DFT results

Crystal	Case	Method	Remark	Result
pristine p(2×2)-reconstructed Si(100) with buckled dimers	surface Si atom (bonded to 3 Si, and to C of the adsorbate; 0.4 Å below the adsorbate-free surface's top heavy atom) beside intact adsorbed CF3COOH, 0.85 nm⁻² coverage	HSE06 ΔSCF on r2SCAN+rVV10 geometries	at best metastable, as a reacted form is lower	binding energy Eb of the silicon 2p3/2 level with respect to the vacuum level of the surface without adsorbates (calibrated to one measured line) 104.47 eV; Si 2p3/2 binding energy shift relative to the substrate peak 0.18 eV
bare α-Al2O3(0001)	Si atom (in C3H9Si; bonded to 3 C, and to O of the surface) of the adsorbed product of the step SiMe3(NMe2) → SiMe3* + NMe2*, coverage 0.73 per nm²	HSE06 ΔSCF on r2SCAN+rVV10 geometries	its lab check passed, but had no case like this; the product may have lower forms	binding energy Eb of the silicon 2p3/2 level with respect to the vacuum level of the surface without adsorbates (calibrated to one measured line) 105.39 eV
amorphous SiO2 with 4.1 OH per nm²	Si atom (in C2H7OSi; bonded to O and 2 C, and to O of the surface) of the adsorbed product of the step O-SiMe2(NMe2)* + H2O → O-SiMe2(OH)* + HNMe2 (earlier: SiMe2(NMe2)2 binds at O-H and loses NMe2 as HNMe2), coverage 0.69 per nm²	r2SCAN ΔSCF on r2SCAN+rVV10 geometries	its lab check passed, but had no case like this; one small patch, and a learned potential made the glass; the surface is metastable, as it has a lower form; the product may have lower forms	binding energy Eb of the silicon 2p3/2 level with respect to the vacuum level of the surface without adsorbates (calibrated to one measured line) 107.42 eV; Si 2p3/2 binding energy shift relative to the substrate peak -1.44 eV; initial-state part of BE(Si 2p3/2) − BE(substrate Si 2p3/2) -1.47 eV; final-state relaxation term in BE(Si 2p3/2) − BE(substrate Si 2p3/2) 0.03 eV
pristine NiSi(010) in the Pnma setting with b as the smallest lattice parameter	surface Si atom (bonded to 4 Ni and Si, and to W of the adsorbate; 0.1 Å above the adsorbate-free surface's top heavy atom) beside reacted WF6 (split into F5W (on Si) and F (on Si)), 0.89 nm⁻² coverage	r2SCAN ΔSCF on r2SCAN+rVV10 geometries	its lab check passed, but had no case like this; the thin slab distorts; the surface is metastable, as it has a lower form; other products may be lower	EB(Si 2p3/2) (EF = 0, calibrated to one experimental line) 98.93 eV; Si 2p3/2 binding energy shift relative to the substrate peak -0.63 eV; initial-state part of BE(Si 2p3/2) − BE(substrate Si 2p3/2) -0.65 eV; final-state relaxation term in BE(Si 2p3/2) − BE(substrate Si 2p3/2) 0.02 eV